Calculated properties

Q: What does r²SCAN give for a helium interstitial in Zr6O (space group #162)?
A: The binding energy E_b of one inserted He atom is -2.50 eV, the volume occupied by a single inserted He atom is 6.7 Å³ and the net cell magnetic moment change ΔM for one added He atom is 0.00 μB.

Task: estimate the r²SCAN+rVV10 result for Gd2PI2 (space group #164).
Answer: compression modulus 31 GPa

Q: What does r²SCAN give for Ho2IrGa3 (space group #8)?
A: The compression modulus is 102 GPa.

Task: estimate the GGA-PBEsol result for interstitial O in Pd6Ag3Te (space group P21/m).
Answer: binding energy E_b of one inserted O atom -0.49 eV, volume occupied by a single inserted O atom 11.5 Å³ and net cell magnetic moment change ΔM for one added O atom 0.00 μB

Q: What does r²SCAN give for La32AsN31 (space group #221)?
A: The volume per atom is 19.0 A^3/atom.

Task: estimate the r²SCAN+rVV10 result for Nd4Cu3Bi8 (space group #115) (remark: 4f moments left out).
Answer: net magnetic moment μ 0.00 Bohr magnetons per atom

Task: estimate the BEEF-vdW result for HfTa5C5 (space group #12) (compare: mixture).
Answer: formation energy calculated with the BEEF-vdW functional -0.645 eV atom⁻¹, formation energy uncertainty from the BEEF-vdW ensemble 0.178 eV atom⁻¹, ensemble spread of the energy of decomposition into competing phases 3 meV atom⁻¹ and ensemble fraction with E < E(competing-phase mixture) 0.00 %

Task: estimate the r²SCAN+rVV10 result for NpAs2 (space group P4/nmm).
Answer: crystallographic density D_x 9.89 g cm⁻³, E_compound − E_competing phases 38 meV atom⁻¹, E_coh per atom 4.58 eV atom⁻¹ and DOS at E_F 0.40 per eV per atom

Q: What does a hydrogen-like model (on r²SCAN's band mass) give for a silver interstitial in Bi2O2Te (space group #139) (remark: a hydrogen-like estimate)?
A: The donor energy level below the bottom of the conduction band is 0.00 eV and the distance of the deepest charge transition level from the closer band edge is 0.00 eV.

Task: estimate the r²SCAN result for Sc2Zr8O19 (space group #115).
Answer: formation energy -3.69 eV atom⁻¹

Task: estimate the the study of a defect (r²SCAN, against HSE06's band edges) result for Na on Cd's site in Ag2CdSiSe2S2 (space group C2).
Answer: mid-gap defect formation energy in the most favourable chemical-potential limit 0.28 eV

Task: estimate the r²SCAN, against HSE06's band edges result for a tin-for-arsenic substitution in AsIO5 (space group #9).
Answer: acceptor level position above E_v 0.96 eV and distance of the deepest charge transition level from the closer band edge 0.96 eV

Task: estimate the r²SCAN result for ordered V3Sb0.2P12.8 (space group #5).
Answer: crystallographic density D_x 3.55 g cm⁻³, E_compound − E_competing phases 27 meV atom⁻¹ and E_coh per atom 4.01 eV atom⁻¹

Task: estimate the r²SCAN result for Ni5Pt2 (31-1) (space group #12).
Answer: WF 4.96 eV

Task: estimate the r²SCANh result for Mg8Hg8Zn16SeS31 (space group #8).
Answer: computed band gap 2.65 eV

Task: estimate the evGW0 result for Ba3SrNb2O9 (space group #164).
Answer: computed band gap 5.17 eV